DFT results

Crystal; Symmetry; System; Functional; Remark; Result; experiment
Cd2SSe; P3m1, #156; -; r²SCAN; -; hole eff. mass (directional harmonic avg.) 0.389 m_0; -
NaCl-type RbH; -; +1.5% biaxial strain in the (001) plane, other dimensions held; r²SCAN; -; hole eff. mass (directional harmonic avg.) 0.965 m_0; -
SnSi4Ge5; I-4m2, #119; +2% uniaxial strain along [001], other dimensions held; GGA-PBEsol; doubtful: the gap is so narrow that the bands may be inverted; hole eff. mass (directional harmonic avg.) 0.094 m_0; -
BaSrTi2O6; Amm2, #38; -; mBJ; doubtful; hole eff. mass (directional harmonic avg.) 1.394 m_0; -
KO3Br; R3m, #160; -3% biaxial strain in the (0001) plane; GLLB-SC; -; hole eff. mass (directional harmonic avg.) 1.390 m_0; -
NaBiO3; R3c; started as R3c; GGA-PBEsol; doubtful; hole eff. mass (directional harmonic avg.) 6.492 m_0; -
SrPbTi2O6; P4/mmm, #123; +2.25% biaxial strain in the (001) plane; mBJ; doubtful; hole eff. mass (directional harmonic avg.) 1.944 m_0; -
W2Se3Te; P2_1/m, #11; -; optB88-vdW; -; hole eff. mass (directional harmonic avg.) 0.934 m_0; -
Mg4SnGeSi2O12; P1, #1; -; LDA; -; hole eff. mass (directional harmonic avg.) 4.149 m_0; -
MgZn5O6; P3m1, #156; -1% biaxial strain in the (0001) plane; GGA-PBE; -; "hole eff. mass (directional harmonic avg.) 0.600 m_0; energy relative to the unstrained structure 1.733 meV per atom; average in-plane normal stress (+ tensile, − compressive) -2.135 GPa"; -
CuGaCl4; Cmmm; at 8 GPa; GGA-PBEsol; doubtful; hole eff. mass (directional harmonic avg.) 1.852 m_0; -
MgZnO2; P3m1, #156; +1.6% uniaxial strain along [0001]; GGA-PBE; -; "hole eff. mass (directional harmonic avg.) 0.970 m_0; energy relative to the unstrained structure 1.128 meV per atom; uniaxial stress σ (positive in tension) 2.030 GPa"; -
rock-salt PbSe; -; at 1 GPa; r²SCAN; -; "hole eff. mass (directional harmonic avg.) 0.128 m_0; melting temperature Tm 1429 K"; "PbSe (Fm-3m) at ambient pressure: melting point = 1065 °C (maximum melting point); PbSe (halite, Fm-3m) at ambient pressure: hole mass = 0.34 m_e"
Al2InN3; P-3m1; +2% biaxial strain in the (0001) plane, other dimensions held; GGA-PBE; doubtful; hole eff. mass (directional harmonic avg.) 0.813 m_0; -
BaSrHfPbO6; F-43m, #216; -; PW91; doubtful; hole eff. mass (directional harmonic avg.) 1.310 m_0; -
matlockite (PbFCl); P4/nmm, #129; at 4 GPa; r²SCAN; doubtful; hole eff. mass (directional harmonic avg.) 0.894 m_0; -
HfTiO4; R-3m, #166; at 5 GPa; GGA-PBEsol; -; hole eff. mass (directional harmonic avg.) 0.639 m_0; -
Lu2ScAlO6; I4/m, #87; -; GGA-PBE; doubtful; hole eff. mass (directional harmonic avg.) 1.320 m_0; -
Ba3Sn2TiO9; P4/mmm, #123; -0.8% biaxial strain in the (100) plane; GGA-PBEsol; doubtful; hole eff. mass (directional harmonic avg.) 1.171 m_0; -
In2Ga2P3As; Pm; on the lattice of In2Al2P3As; GGA-PBEsol; doubtful: the gap is so narrow that the bands may be inverted; hole eff. mass (directional harmonic avg.) 0.094 m_0; -
Ca2ScTaO6; I4/m, #87; -; RPBE; doubtful; hole eff. mass (directional harmonic avg.) 0.840 m_0; -
Al3PAs2; Cmc2_1, #36; +3% uniaxial strain along [010], other dimensions held; PBEsol+D3; -; hole eff. mass (directional harmonic avg.) 0.323 m_0; -
rutile GeO2; -; +0.8% uniaxial strain along [100]; GLLB-SC; -; hole eff. mass (directional harmonic avg.) 1.629 m_0; -
TiSi2N4; R3m, #160; -; r²SCAN+rVV10; -; hole eff. mass (directional harmonic avg.) 0.967 m_0; -
BaSrHfSnO6; Pmmm, #47; -; r²SCAN; doubtful; hole eff. mass (directional harmonic avg.) 1.199 m_0; -
trigonal Se; -; +2% uniaxial strain along [11-20]; GLLB-SC; doubtful; hole eff. mass (directional harmonic avg.) 0.416 m_0; unstrained Se (trigonal, P3121): hole mass = 1.4 m_e (density-of-states)
SbGa3O6; R3; -; GGA-PBEsol; -; hole eff. mass (directional harmonic avg.) 1.739 m_0; -
wolframite InTaO4; P2/c, #13; -; r²SCAN; -; hole eff. mass (directional harmonic avg.) 2.063 m_0; -
Ba2ZrPbO6; Fm-3m, #225; -3% biaxial strain in the (001) plane; GGA-PBE; doubtful; hole eff. mass (directional harmonic avg.) 1.257 m_0; -
AlAsNP; P3m1; -; rev-vdW-DF2; doubtful; hole eff. mass (directional harmonic avg.) 0.261 m_0; -
Na2GeS3; Cmc2_1, #36; on the lattice of Ag2GeS3; r²SCAN; doubtful; hole eff. mass (directional harmonic avg.) 1.844 m_0; -
alpha-LiAlO2; R-3m; -; LDA; -; hole eff. mass (directional harmonic avg.) 1.661 m_0; -